## HfTa2Fe3 in P4/mmm
PBEsol results
E_f: -0.25 eV atom⁻¹